Calculated properties

## Al4Ga3Zn2 (space group C2/m, monoclinic)
r2SCAN results
nearest-neighbour bond length d(Zn–Ga): 2.75 Å
nearest-neighbour bond length d(Ga–Al): 2.79 Å

## V2InC (space group R-3m)
r2SCAN results
nearest-neighbour bond length d(V–C): 2.03 Å
nearest-neighbour bond length d(V–In): 2.93 Å

## ScBaBS4 (space group P2_1/m, monoclinic)
r2SCAN results
nearest-neighbour bond length d(B–S): 1.91 Å
nearest-neighbour bond length d(Sc–S): 2.52 Å
nearest-neighbour bond length d(Ba–S): 3.01 Å

## Zn5Ge (space group Cmmm, orthorhombic)
r2SCAN results
distance between nearest zinc atoms: 2.70 Å
nearest-neighbour bond length d(Zn–Ge): 2.77 Å

## Nb2Ta4C5 (space group C2/m, monoclinic)
r2SCAN results
nearest-neighbour bond length d(Nb–C): 2.13 Å
nearest-neighbour bond length d(Ta–C): 2.13 Å

## Pt3CrTe8 (space group C2/m)
r2SCAN+rVV10 results
nearest-neighbour bond length d(Pt–Te): 2.68 Å
nearest-neighbour bond length d(Cr–Te): 2.70 Å

## SrNaPS4 (space group P2_1/m, monoclinic)
r2SCAN+rVV10 results
nearest-neighbour bond length d(P–S): 2.03 Å
nearest-neighbour bond length d(Na–S): 2.92 Å
nearest-neighbour bond length d(Sr–S): 2.97 Å

## PdCuCl6 (space group C2/m, monoclinic)
r2SCAN+rVV10 results
nearest-neighbour bond length d(Cu–Cl): 2.29 Å
nearest-neighbour bond length d(Pd–Cl): 2.33 Å

## Ir4NiCa15O24 (space group C2, monoclinic)
r2SCAN+U results
nearest-neighbour bond length d(Ir–O): 1.99 Å
nearest-neighbour bond length d(Ni–O): 2.13 Å
nearest-neighbour bond length d(Ca–O): 2.30 Å

## Al3Ni12Cr (space group P4/mmm, tetragonal)
r2SCAN results
nearest-neighbour bond length d(Cr–Ni): 2.48 Å
nearest-neighbour bond length d(Ni–Al): 2.48 Å
distance between nearest nickel atoms: 2.48 Å

## Ga3Sc3Si (space group Imm2, orthorhombic)
r2SCAN results
nearest-neighbour bond length d(Ga–Si): 2.33 Å
distance between nearest gallium atoms: 2.43 Å
nearest-neighbour bond length d(Sc–Si): 2.82 Å
nearest-neighbour bond length d(Sc–Ga): 2.83 Å

## IrCoMg2La6 (space group I4/m, tetragonal)
r2SCAN results
nearest-neighbour bond length d(La–Co): 2.61 Å
nearest-neighbour bond length d(La–Ir): 2.83 Å
nearest-neighbour bond length d(La–Mg): 3.67 Å

## C5H7N11O6 (space group P-1, triclinic)
r2SCAN+rVV10 results
nearest-neighbour bond length d(H–N): 1.01 Å
nearest-neighbour bond length d(C–H): 1.08 Å
nearest-neighbour bond length d(O–N): 1.22 Å
nearest-neighbour bond length d(C–N): 1.30 Å
distance between nearest nitrogen atoms: 1.33 Å
distance between nearest carbon atoms: 1.38 Å

## Mn3SrO6 (space group Cc, monoclinic)
r2SCAN+U results
nearest-neighbour bond length d(Mn–O): 1.86 Å
nearest-neighbour bond length d(Sr–O): 2.51 Å

## C10H17N7O2 (space group P-1, triclinic)
r2SCAN+rVV10 results
nearest-neighbour bond length d(C–H): 1.09 Å
nearest-neighbour bond length d(O–N): 1.24 Å
nearest-neighbour bond length d(C–N): 1.30 Å

## RbOsTeO6 (space group P312)
r2SCAN results
nearest-neighbour bond length d(Te–O): 1.95 Å
nearest-neighbour bond length d(Os–O): 1.96 Å
nearest-neighbour bond length d(Rb–O): 2.89 Å

## In2CrSnCl6 (space group P-1)
r2SCAN+U+rVV10 results
nearest-neighbour bond length d(Cr–Cl): 2.39 Å
nearest-neighbour bond length d(Sn–Cl): 2.79 Å
nearest-neighbour bond length d(In–Cl): 3.08 Å

## RbSO3F (space group Pnma, orthorhombic)
r2SCAN results
nearest-neighbour bond length d(S–O): 1.44 Å
nearest-neighbour bond length d(S–F): 1.63 Å
nearest-neighbour bond length d(Rb–O): 2.91 Å

## AgPt4Ba8 (space group Cm, monoclinic)
r2SCAN results
nearest-neighbour bond length d(Ba–Pt): 3.10 Å
nearest-neighbour bond length d(Ba–Ag): 3.53 Å

## VSnAgO5 (space group C2/c, monoclinic)
r2SCAN results
nearest-neighbour bond length d(V–O): 1.71 Å
nearest-neighbour bond length d(Sn–O): 1.98 Å
nearest-neighbour bond length d(Ag–O): 2.26 Å

## RbCrCl3 (space group P-1)
r2SCAN+U+rVV10 results
nearest-neighbour bond length d(Cr–Cl): 2.39 Å
nearest-neighbour bond length d(Rb–Cl): 3.34 Å

## MnNbTi (space group I4mm, tetragonal)
r2SCAN results
nearest-neighbour bond length d(Nb–Mn): 2.60 Å
nearest-neighbour bond length d(Ti–Mn): 2.60 Å

## Pt2ZrHf2 (space group P4/mbm, tetragonal)
r2SCAN results
nearest-neighbour bond length d(Hf–Pt): 2.75 Å
nearest-neighbour bond length d(Zr–Pt): 2.99 Å

## ZrNbSe4 (space group P2/m)
r2SCAN+rVV10 results
nearest-neighbour bond length d(Nb–Se): 2.61 Å
nearest-neighbour bond length d(Zr–Se): 2.67 Å

## Cu5Ni (space group Cmmm, orthorhombic)
r2SCAN results
nearest-neighbour bond length d(Ni–Cu): 2.49 Å
distance between nearest copper atoms: 2.50 Å

## PuCrAcO6 (space group P-31c, trigonal)
r2SCAN+U results
nearest-neighbour bond length d(Cr–O): 1.98 Å
nearest-neighbour bond length d(Pu–O): 2.08 Å
nearest-neighbour bond length d(Ac–O): 2.53 Å

## Au14AgCu (space group Amm2, orthorhombic)
r2SCAN results
nearest-neighbour bond length d(Cu–Au): 2.83 Å
distance between nearest gold atoms: 2.85 Å
nearest-neighbour bond length d(Ag–Au): 2.87 Å

## SnAg3As7 (space group P2_1/m, monoclinic)
r2SCAN results
distance between nearest arsenic atoms: 2.43 Å
nearest-neighbour bond length d(Ag–As): 2.61 Å
nearest-neighbour bond length d(Sn–As): 2.71 Å

## IrRh3Ca2 (space group R-3m, rhombohedral)
r2SCAN results
nearest-neighbour bond length d(Rh–Ir): 2.64 Å
nearest-neighbour bond length d(Ca–Rh): 3.08 Å

## SnAlBa2Se5 (space group Cmc2_1, orthorhombic)
r2SCAN+rVV10 results
nearest-neighbour bond length d(Al–Se): 2.35 Å
nearest-neighbour bond length d(Sn–Se): 2.66 Å
nearest-neighbour bond length d(Ba–Se): 3.22 Å

## CuC5N2H5I (space group P-1, triclinic)
r2SCAN+rVV10 results
nearest-neighbour bond length d(C–H): 1.08 Å
nearest-neighbour bond length d(C–N): 1.33 Å
nearest-neighbour bond length d(Cu–N): 1.99 Å
nearest-neighbour bond length d(Cu–I): 2.59 Å

## ordered Zr0.5Ti0.5Br3 (space group P-1, triclinic)
r2SCAN+U+rVV10 results
nearest-neighbour bond length d(Zr–Br): 2.63 Å
nearest-neighbour bond length d(Ti–Br): 2.66 Å